First-principles data

Formula, Symmetry, Case, Theory, Remark, Result
Sr3Te2S, No. 139, -, r²SCAN+rVV10, -, mean phonon frequency (Sr) 109 cm-1; mean phonon frequency (Te) 97 cm-1; mean phonon frequency (S) 157 cm-1
Ba2LaAg5Se6, No. 12, electron transport, HSE06+SOC, -, Seebeck coefficient at 900 K (doping 1e+18 per cm³) -603 μV/K; Seebeck coefficient at 900 K (doping 1e+19 per cm³) -405 μV/K; Seebeck coefficient at 900 K (doping 1e+20 per cm³) -210 μV/K; Seebeck coefficient at 900 K (doping 1e+21 per cm³) -61 μV/K
MgHf2O5, No. 63, -, r²SCAN, -, strongest Raman line 645 cm-1; strongest Raman line percent of area 23; strongest Raman line efficiency 67 ×10⁻⁹ per cm per sr; total Raman efficiency 300 ×10⁻⁹ per cm per sr; mean electronic permittivity 3.56
MgCo, No. 227, -, GGA-PBEsol, -, "electron phonon coupling lambda (carriers by spin, minority) 0.87; transport electron phonon coupling (carriers by spin, minority) 0.87"
ScZnGe, No. 194, -, r²SCAN, -, plasma energy (a) 2.7 eV; plasma energy (c) 1.9 eV
Mg2(PO4)Cl, No. 33, holes, r²SCAN+SOC, "The holes are so heavy that they may hop rather than move in bands, which the calculation assumes", Seebeck coefficient at 900 K (doping 1e+18 per cm³) 882 μV/K; Seebeck coefficient at 900 K (doping 1e+19 per cm³) 684 μV/K; Seebeck coefficient at 900 K (doping 1e+20 per cm³) 485 μV/K; Seebeck coefficient at 900 K (doping 1e+21 per cm³) 285 μV/K
Co4SnSe8, F-43m, at 300 K, r²SCAN, -, cubic forces at classical thermal displacements percent of harmonic 16; four phonon percent of heat carrying phonons scattering 3; tunnelling percent of conductivity 2
BaNd2BeO5, No. 14, -, r²SCAN, -, strongest infrared line 252 cm-1; strongest infrared line's intensity 943 km/mol; total infrared intensity 7505 km/mol; highest polar longitudinal frequency 840 cm-1